compound; symmetry; system; functional; remark; result
Al4SbPAs2; Pm, monoclinic; -; GGA-PBE; doubtful; static permittivity 12.0
(110) antifluorite Na2Se surface; -; 19.3 Å film; HSE06@PBE; -; calculated band gap 2.83 eV
Fe2PtNiB2; Fmm2, orthorhombic; -; GGA-PBE; -; net moment 0.73 μB/atom
ScAuGe; P6_3mc, hexagonal; neutral Sc-site vacancy, 36-atom cell, from the pure elements; r2SCAN meta-GGA; -; defect formation energy 2.56 eV